## Hf4P2SeS3Cl2, two-dimensional crystal
r2SCAN+rVV10 results
remark: doubtful
electron affinity: 5.13 eV

## ferroelectric LiTaO3 [R3c], (11-20) surface, 10.3 Å film
rVV10 results
electron affinity: 3.44 eV